Simulation summary

At the rev-vdW-DF2 level, an ordered monolayer of the sulfonic acid C6H6O3S (R-SO3H → RSO3* + H*, R = phenyl, H* on a surface anion) on bare GaN(10-10) (4.06 molecules per nm², 2 per cell) (remark: this kind of calculation missed its lab check; such tilts were far too large) shows an average chain tilt angle with respect to the surface normal of 21.5 degrees.

According to binary-encounter-Bethe (BEB) theory on G0W0 levels//ωB97X-D3(BJ), gaseous OsO2F2 (name: difluorodioxoosmium) (remark: not checked against measurements) has a maximum total electron-impact ionization cross section of 9.74 Å² and an energy of the electron-impact ionisation cross-section maximum of 104 eV.

According to optB88-vdW//rev-vdW-DF2, the reaction TiCp2* → Ti(Cp)* + (Cp)* on N/Ti-terminated TiN(100) (remark: this method puts whole depositions too far uphill) has a ΔE of reaction with adsorbates at infinite separation of 0.28 eV.

According to HISS, a regular Hf atom (as a self-trapping site) near the interface of HfO2/SiO2 on Si(110) (0.5 Å into the amorphous SiO2 from interface 3, the second interface of SiO2 with HfO2, at a site bonded to 5 O, Fermi level at the VBM of Si) (remark: one site in one model; not checked against measurements) has a ΔE_f for charge 0 relative to the neutral site as built of 0.00 eV.

At the ωB97M-V//r2SCAN+rVV10 level, the reaction Sn(dmae)* + 3 F* → Sn vacancy + SnF3(dmae)(g) (dmae = 2-dimethylaminoethoxide) at a top Sn atom (originally bonded to 6 F) on (001) facet of SnF4 (in-plane supercell area: 1.65 nm2) (remark: not checked against measurements) shows an etch product desorption energy of 4.93 eV.

At the r2SCAN+rVV10 on rescaled rev-vdW-DF2 geometries level, inward hopping of Cl at the Si termination of NbSi2(10-12) (1.0 Cl atoms/nm², from the lowest-energy site within 2.15 Å below the surface to the lowest-energy site at a depth of 2.15–4.3 Å) (remark: not checked against measurements; a host atom moved far off its site; metastable, as a structure with a displaced host atom lies over 1 eV lower; the saddle leads to a state with a displaced host atom; not the effective barrier, as the route passes a lower minimum that would trap the atom) shows a saddle-point energy relative to the initial site, ZPE not included of 1.26 eV.

At the r2SCAN+rVV10 level, the removal of one surface atom as CoCl3(g) on CoSi2(111) with Si–Co–Si trilayer termination and 16.4 Cl atoms nm⁻² adsorbed on the initially clean surface (in-plane supercell area: 1.10 nm2) (remark: not checked against measurements; a rebuilt layer, which a real surface needn't reach; an upper bound; r2SCAN+rVV10's magnetism here may be an artefact) shows a lowest removal energy found among the sites, with any ligands supplied by the surface of 2.42 eV.

At the DFT-r2SCAN level, He trapped at a vacancy of Ni in Ni3Si [Pm-3m] (He adjacent to 8 Ni and 4 Si) (remark: rough, from a coarse k-mesh) shows a relaxation volume of 0.9 Å^3.

At the DFT-r2SCAN level, a Ga atom (bonded to 6 O; to 5 O without the defect; 2.99 Å from the defect) at an O vacancy (charge 0; the missing O was bonded to 1 In and 2 Ga; nearest metals Ga at 1.6 Å, In at 1.7 Å, Ga at 1.9 Å, Ga at 3.0 Å and Ga at 3.4 Å) in In-Ga-O in the amorphous phase (In:Ga at. ratio 1:2) (remark: such values missed their lab check; a learned potential made the glass) shows a quadrupole interaction constant C_Q of the ⁷¹Ga nucleus of 19.5 MHz and an electric field gradient asymmetry parameter of 0.28.

According to r2SCAN on HSE06 geometries, Be on Ga's site next to a vacancy of O in β-Ga2O3 [C2/m] (charge 0, spin 1/2, on the Ga site with 4 O at a mean 1.84 Å and the O site with 3 Ga at a mean 1.91 Å, about Cs symmetry, nucleus: Ga with 5 O at 1.93 to 2.07 Å, with the most spin, mean of 2 alike) (remark: this charge is never the stable one; the isotropic part lacks core polarization; in a test radical the isotropic part was over 25% off the all-electron value) has a ⁶⁹Ga isotropic hyperfine coupling of 1210 MHz and an axial hyperfine coupling constant b of ⁶⁹Ga (with A∥ = a + 2b) of 32.0 MHz.

At the DFT-r2SCAN level, the Si self-interstitial (Si_{i}) in zinc-blende SiC (net spin moment: 1 μB for charge +3, 2 μB for charge +2) (remark: the spin is unsure; depends on the cell's size; from an extrapolated curve; such barriers missed their lab check, and real ones can be far lower) shows a classical activation energy for electron capture at charge +3, from the CC diagram of 0.29 eV and a classical barrier to hole trapping by the defect in charge state +2, from configuration-coordinate curves of 2.41 eV.

According to harmonic transition-state theory on rev-vdW-DF2, the reaction MoHCp(CO)3* → MoCp(CO)3* + H* on Mo(110) precovered with 9.1 NH per nm² (periodic surface cell of 1.75 square nanometres) (remark: this method missed its lab check on clean surfaces' barriers; an adsorbed state may be short-lived; it may split as it lands; the layer has a lower arrangement that the search missed; no saddle was found on the path; may be too fast, as any rise to the separated fragments isn't counted) has a log10 of the forward rate constant in s⁻¹ at 200 °C of 10.6, a log10 of the forward rate constant in s⁻¹ at 300 °C of 11.2 and a log10 of the forward rate constant in s⁻¹ at 400 °C of 11.6.

According to r2SCAN+rVV10, GaMe3 adsorbed on Pt(111), with a quarter layer of O in fcc hollows (2×2) (adsorbed without dissociation, 0.94/nm²) (remark: not checked against measurements; at best metastable, as a reacted form is lower in r2SCAN+rVV10) has an adsorption energy (negative if bound) of -1.05 eV.

According to r2SCAN ΔSCF on r2SCAN+rVV10 geometries, a surface Ru atom (bonded to 3 H and 9 Ru, and to Si of the adsorbate; 0.2 Å above the adsorbate-free surface's top heavy atom) beside intact adsorbed SiH2 on Ru(0001), with a full layer of H in fcc hollows (coverage 0.99 per nm²) (remark: its lab check passed, but had no case like this; a bond of the surface opens) has a binding energy of the Ru 3d5/2 photoemission line (zero at the Fermi level, calibrated using one measured line) of 280.03 eV, a Ru 3d5/2 binding energy shift relative to the substrate peak of 0.04 eV, an initial-state contribution to the Ru 3d5/2 core-level shift relative to the substrate peak of -0.02 eV and a final-state (screening) contribution to the Ru 3d5/2 binding energy shift from the substrate line of 0.06 eV.

At the DD-PBE0 on HSE06 geometries level, a Ca–Ti defect pair (CaAl–TiAl) in AlN (charge -1, spin 1/2, about Cs symmetry, nucleus: Ti with 4 N at 1.90 to 2.05 Å, part of the defect and with the most spin) shows a site spin magnetisation (Voronoi-cell integration) of 0.870 electrons.

At the DFT-r2SCAN level, an O vacancy near the interface of HfO2 on Ge(001) (0.2 Å into the amorphous HfO2 from interface 2, the lower (001) face of Ge against HfO2, at a site bonded to 2 Ge + 1 Hf) (remark: one site in one model; one charge is only metastable; includes a wider rearrangement of the stack; a lower structure may be missing; the same calculation in HSE06 missed its lab check) shows a +2/0 trap level above the germanium valence band edge of -0.49 eV.

According to r2SCAN molecular dynamics, the recoil ejection of SiCl from the surface of Si0.5Ge0.5(100)-(2×1), with one H on each dimer atom, then modified (H replaced by Cl: 3.3 per nm²) (kick along the outward normal to the group SiCl as a whole, which has 2 Si-Si and 1 Si-Ge bonds to the surface and whose Si lies 2.00 Å below the highest atom, 1.22 nm² cell at 0 K, one trajectory after a recoil of 9.558 eV) has a SiCl kinetic energy perpendicular to the surface at 108.08 fs of 1.34 eV and a SiCl kinetic energy perpendicular to the surface at 134.48 fs of 1.11 eV.

According to DFT-r2SCAN, B on O's site in ZnInGaO4 [R3m] (ordered model, (3 Ga + 1 Zn)-coordinated O site, charge +3, B relaxed off the site, like an interstitial beside a vacancy) (remark: its structure depends on the supercell's size) has an interatomic distance between B and the closest of the gallium atoms neighboring it or its unrelaxed position of 3.06 Å, a B–Ga bond-stretching force constant (closest Ga atom among the neighbours of B and of its original site) of 0.7 eV/Å², an interatomic distance between B and the closest of the zinc atoms neighboring it or its unrelaxed position of 3.17 Å, a B–Zn bond-stretching force constant (closest Zn atom among the neighbours of B and of its original site) of 2.4 eV/Å², a B–Ga distance for the 2nd nearest Ga atom among the neighbors of B and of its initial site of 3.81 Å and a spring constant for stretching between boron and the 2nd closest gallium atom adjacent to it or to its initial position of 0.5 eV/Å².

According to DD-RSH-CAM, a Rh atom occupying an Al lattice site (RhAl) in Al4Sb3As [P-43m] (ordered alloy) (remark: a lower state may be missing) has an E_ZPL (electron capture, initial charge +1) of 1.14 eV, a Franck-Condon shift d_FC for capture of an electron by a center of charge +1 of 0.13 eV, an average phonon energy for electron capture in charge state +1 of 25 meV, a lower limit on the Huang–Rhys factor for electron capture by a center of charge +1 of 5.3, a classical barrier for nonradiative electron capture in the +1 charge state of 1.97 eV and a free-to-bound emission peak (radiative electron capture, initial q = +1) of 1.01 eV.

At the ωB97M(2) with measured sublimation enthalpies and rev-vdW-DF2's formation energy of the solid level, the reaction 9 Cu(acac)2(g) + 22 Al(CH3)3(g) → Cu9Al4(s) + 18 Al(acac)(CH3)2(g) + 30 CH3(g) (acac: acetylacetonate) (remark: the same calculation in ωB97M-V missed its lab check) shows an enthalpy change of the reaction at 298 K of 3.09 eV.

According to DD-r2SCAN, a Si–Zn defect pair (SiGa–ZnGa) in GaP (most favourable atomic arrangement for each defect charge) (remark: not checked against measurements) has a minimum principal component of the elastic dipole tensor for q = 0 (positive = expansive) of -2.7 eV, a second-largest principal component of the elastic dipole tensor for charge state 0 (positive if the defect expands the lattice) of -2.5 eV and a highest principal component of the elastic dipole tensor, P_max (charge state 0, positive for expansion of the host) of -2.5 eV.

At the PBEsol ΔSCF on r2SCAN+rVV10 geometries level, a Si atom (bonded to O and 3 C) of intact adsorbed SiMe3(OH) on clean Cu(111) (adsorption density 1.14 nm⁻²) (remark: its lab check passed, but had no case like this; the hole is probably overscreened in this small cell) shows a binding energy of the Si 2p3/2 photoemission line (zero at the Fermi level, calibrated using one measured line) of 101.19 eV.

According to harmonic transition-state theory on optB88-vdW//rev-vdW-DF2, SiH3CH3* → SiH2CH3* + H* on Si-terminated C54-TiSi2(111) with preadsorbed C6H6 at 1.7 nm⁻² (periodic surface cell of 1.82 square nanometres) (remark: the same calculation in rev-vdW-DF2 missed its lab check on clean surfaces' barriers; any barrier to entering the layer is left out) has a base-10 logarithm of the reaction probability per incident gas molecule at 300 °C, if not blocked by the layer of -0.5.

According to DD-r2SCAN, an As atom occupying an O lattice site (AsO) in alpha-Al2O3 [R-3c] (net spin moment: 1 μB for charge +2, 0 μB for charge +1) (remark: one charge is never the lowest (negative U); such values missed their lab check) has a vertical transition energy for radiative electron capture, initial charge state +2 of 4.53 eV, a vertical defect-to-conduction-band transition energy, initial charge +1 of 7.52 eV, an E_em for hole capture at q = +1 (vertical, if radiative) of 2.63 eV and a vertical photoionization energy for hole emission from charge state +2 of 5.62 eV.